{"formula": "Pm-3m ScAl3(111) on Pnma TiSi(110)", "xc": "r²SCAN+rVV10", "work of separation W_sep [J/m2]": 2.33, "minimum distance across the interface d_min [Å]": 2.50, "ΔΦ (film relative to the substrate) [eV]": 0.232}
{"formula": "AgAlSe2 (101) (I-42d) covered by TiC (100) (Fm-3m)", "xc": "r²SCAN+rVV10", "minimum distance across the interface d_min [Å]": 2.04, "dipole-induced potential shift at the interface [eV]": -1.17}
{"formula": "Im-3m Mo(110) on P-4m2 Si3Ge(112) [diamond structure (110)]", "xc": "r²SCAN+rVV10 with HSE06 band edges", "remark": "this method failed a lab check: a barrier's change between two metals on one substrate", "n-SBH [eV]": 0.320, "p-SBH [eV]": 0.505}
{"formula": "CuS2 (100) (Pa-3) covered by Pt (100) (Fm-3m)", "xc": "r²SCAN+rVV10", "work of separation W_sep [J/m2]": 2.23, "minimum distance across the interface d_min [Å]": 2.21, "ΔΦ (film relative to the substrate) [eV]": 0.554}
{"formula": "Ni host with La solute at T = 500 K", "xc": "r2SCAN", "ΔG_seg (bulk → GB) [eV]": -2.32, "E_seg at the most stable site [eV]": -2.54, "misfit volume ΔV [Å3]": 16.3}
{"formula": "Hf3Ta/ZrO2 gate stack", "xc": "r²SCAN with HSE06 band edges", "remark": "a learned potential made the glass; doubtful", "p-SBH [eV]": 4.23}
{"formula": "CaZn2", "sg": "Imma", "xc": "r2SCAN", "bulk elastic modulus [GPa]": 50}
{"formula": "SrNb2O6 (011) (P21/c) grown on ZnS (10-10) (P63mc) [4H polytype]", "xc": "r²SCAN+rVV10 with HSE06 band edges", "E_v(film) - E_v(substrate) [eV]": -1.52, "E_c(film) - E_c(substrate) [eV]": -0.451}
{"formula": "F-43m SiGe(110) on I4/mmm Dy2O2Te(103)", "xc": "r²SCAN+rVV10 with HSE06 band edges", "remark": "4f levels left out", "E_v(film) - E_v(substrate) [eV]": 0.988, "E_c(film) - E_c(substrate) [eV]": 0.329}
{"formula": "GaN/Al0.5Dy0.5O1.29N0.14 interface", "xc": "dielectric-dependent PBE0", "remark": "a learned potential made the glass; 4f levels left out", "calculated electronic band gap of the insulating layer [eV]": 5.42}
{"formula": "HfS2 on ZrSeS", "xc": "r²SCAN+rVV10", "areal binding energy [meV/Å²]": 13.6, "interlayer distance d [Å]": 3.32, "interface dipole (ID) [eV]": -0.0167}
{"formula": "ZnSe2 (110) (Pa-3) grown on CuGaTe2 (110) (I-42d)", "xc": "r²SCAN+rVV10 with HSE06 band edges", "E_v(film) - E_v(substrate) [eV]": -0.486, "E_c(film) - E_c(substrate) [eV]": -0.0328}